Simulation summary

compound	symmetry	system	method	remark	defect density required to reduce the lattice thermal conductivity by 10% at 300 K [cm⁻³]	defect density required to reduce the lattice thermal conductivity by 50% at 300 K [cm⁻³]
3C-SiC	F-43m	Sb on Si's site, charge +1, no free-carrier scattering	r2SCAN + T-matrix and Boltzmann transport	this method missed its lab check on dopants that give free carriers; the defect's scattering is probably a little low; may not be converged in the phonon mesh	1.9e+18	5.7e+19